Computed values

MnMg2I3Br3 [#1] by r²SCAN+rVV10 → average distance between Br and its 3 nearest neighbours 2.701 Å